the Ga5PAs3Sb(11-20) surface (No. 160) (slab thickness = 4.0 Å) was studied in PBEsol, where its electron affinity equals 3.76 eV.

Within r2SCAN, the YInGaN3(001) surface (No. 4) (slab thickness = 10.6 Å) is found to have an electron affinity of 2.18 eV.

Within r2SCAN, a (110) film of Ta2S3 (about 11 Å thick, with V for the outermost Ta) is found to have an electron affinity of 3.42 eV.

the Zn3STe2(100) surface (No. 44) (slab thickness = 12.4 Å) was studied in BEEF-vdW, where its electron affinity equals 3.89 eV.

Within PBEsol, the Tl2Pd3Se4(001) surface (No. 69) (slab thickness = 12.0 Å) is found to have an electron affinity of 4.09 eV.

The (100) surface of InAl2As3 (Pmn21) (12.3 Å film) was studied in HISS, where its electron affinity equals 3.91 eV.

Within HISS, a (100) film of HfZrSn2S8 (about 12 Å thick) is found to have an electron affinity of 5.26 eV.

Within N12, the (110) surface of InCu3O2 (Cmce) (4.6 Å film) is found to have an electron affinity of 3.19 eV.